Calculated properties

MACE-MPA-0 (machine-learned potential) predicts that a V(Pd)⁰ center (site 1 of 4) in MgFe2Pd9 (P4/mmm) (48-atom supercell, elemental reference states) has an energy of formation of 1.34 eV. r²SCAN+rVV10 gives a V(Se)⁰ center (next to 3 Cu and 1 Mn) in Cu6MnWSe8 (P-4m2) (32-atom supercell, elemental reference states) (remark: doubtful: it includes the strain energy of another functional's geometry) an energy of formation of 2.08 eV. r²SCAN gives a V(N)⁰ center (5-fold site) in ScHf6N8 (Fm-3m) (60-atom supercell, elemental reference states) (remark: doubtful) an energy of formation of 3.69 eV. PET-OMAD-S (machine-learned potential) predicts that a Zn(La)⁰ center in LaAg2Zn (R-3m) (32-atom supercell, elemental reference states) has an energy of formation of 1.68 eV. r²SCAN+SOC gives a B(i)⁰ center in HfTiGe (I4/mmm) (30-atom supercell, elemental reference states) (remark: doubtful: it includes the strain energy of another functional's geometry) an energy of formation of -0.37 eV. r²SCAN gives a neutral In vacancy (9-fold site) in Y3AgIn5 (P31m) (27-atom cell, from the pure elements) an energy of formation of 1.30 eV. GGA-PBEsol gives a Cu(i)⁰ center in BaInVF6 (P3m1) (27-atom supercell, elemental reference states) an energy of formation of 2.55 eV. PET-OMat-S (machine-learned potential) predicts that a V(Pd)⁰ center (next to 4 Nb and 8 Pd) in NbPd6Cu (P4/mmm) (32-atom supercell, elemental reference states) has an energy of formation of 1.70 eV. SOGGA predicts that a neutral In vacancy (site 3 of 3) in Au4In7Bi (P-43m) (24-atom cell, from the pure elements) has an energy of formation of 1.27 eV. GGA-PBEsol predicts that a V(Ga)⁰ center in Sc5Ga2Te (Fmmm) (32-atom supercell, elemental reference states) has an energy of formation of 2.35 eV. r²SCAN gives a V(Au)⁰ center (site 1 of 4) in Pd3Au8 (C2/m) (in the gold-rich limit, using a cell of 33 atoms) an energy of formation of 0.89 eV. PET-OMat-S (machine-learned potential) predicts that a V(Cs)⁰ center in cesium hexachloroosmate(IV) (Fm-3m) (36-atom supercell, elemental reference states) has an energy of formation of 3.64 eV. GGA-PBEsol gives a V(W)⁰ center in ordered W0.25Mo0.75 (Pm-3n) (in the tungsten-rich limit, using a cell of 32 atoms) an energy of formation of 3.27 eV. LAK gives a V(S)⁰ center (next to 3 Ta) in TaWS4 (P-6m2) (24-atom supercell, elemental reference states) (remark: doubtful: it includes the strain energy of another functional's geometry) an energy of formation of 2.58 eV. PET-OMAD-S (machine-learned potential) gives a C(i)⁰ center in Sc2AgGa (Fm-3m) (32-atom supercell, elemental reference states) an energy of formation of 0.41 eV. HSE predicts that a V(Sc)⁰ center in ScRhAu2 (P4/mmm) (32-atom supercell, elemental reference states) (remark: doubtful: it includes the strain energy of another functional's geometry) has an energy of formation of 4.17 eV. HSE predicts that a neutral Co-on-Y antisite in YMnCo4 (F-43m) (24-atom cell, from the pure elements) (remark: doubtful: it includes the strain energy of another functional's geometry) has an energy of formation of -0.32 eV. LDA predicts that a V(Zr)⁰ center in Zr3PtCu2Al3 (P31m) (27-atom supercell, elemental reference states) (remark: doubtful: it includes the strain energy of another functional's geometry) has an energy of formation of 3.94 eV. r²SCAN gives a neutral Sr vacancy in BaSrBiAt (R3m) (28-atom cell, from the pure elements) an energy of formation of 3.77 eV. mBEEF gives a V(Lu)⁰ center in Lu2AlNbO7 (Cm) (33-atom supercell, elemental reference states) (remark: doubtful: it includes the strain energy of another functional's geometry) an energy of formation of 13.36 eV. r²SCAN predicts that a V(Mo)⁰ center in ordered Ta3W0.5Mo0.5 (I4/mmm) (32-atom supercell, elemental reference states) has an energy of formation of 3.25 eV. HSE predicts that a Ge(i)⁰ center in Ba2Ag4Sn3Ge (P-4m2) (30-atom supercell, elemental reference states) (remark: doubtful: it includes the strain energy of another functional's geometry) has an energy of formation of 1.70 eV. MS-B86bl gives a neutral B interstitial in YbNi2Ge2 (I4/mmm) (25-atom cell, from the pure elements) (remark: doubtful: it includes the strain energy of another functional's geometry) an energy of formation of 1.58 eV. r²SCAN predicts that a V(Cu)⁰ center (next to 8 Cu, 2 Pd and 2 Pt) in PtPdCu6 (P4/mmm) (32-atom supercell, elemental reference states) has an energy of formation of 1.30 eV. vdW-DF2 gives a V(Zn)⁰ center (site 1 of 5) in MgZn5S2Se4 (Cm) (24-atom supercell, elemental reference states) (remark: doubtful: it includes the strain energy of another functional's geometry) an energy of formation of 2.97 eV. r²SCAN predicts that a neutral F interstitial in GdSF (P4/nmm) (24-atom cell, from the pure elements) (remark: doubtful: the cell isn't fully relaxed) has an energy of formation of -0.18 eV. SOGGA gives a neutral Co-on-Cu antisite in Ru2CoCu (P-6m2) (36-atom cell, from the pure elements) (remark: doubtful: it includes the strain energy of another functional's geometry) an energy of formation of 0.02 eV. r²SCAN predicts that a Pt(Rh)⁰ center in RhPtSi (F-43m) (48-atom supercell, elemental reference states) has an energy of formation of -0.01 eV. r²SCAN predicts that a neutral Pt vacancy in La3Pt2Si4 (C2/m) (27-atom cell, from the pure elements) has an energy of formation of 3.09 eV. optB88-vdW predicts that a neutral S vacancy (next to 2 Al, 1 Cd and 1 Cu) in CuCdAlS3 (Cm) (36-atom cell, from the pure elements) (remark: doubtful: it includes the strain energy of another functional's geometry) has an energy of formation of 3.51 eV. HSE predicts that a neutral N vacancy (site 2 of 6) in Ga3AlN3P (P3m1) (48-atom cell, from the pure elements) (remark: doubtful: it includes the strain energy of another functional's geometry) has an energy of formation of 5.70 eV. r²SCAN predicts that a Se(Hg)⁰ center (site 5 of 6) in Hg6ZnSe3Te4 (Cm) (42-atom supercell, elemental reference states) has an energy of formation of 1.39 eV.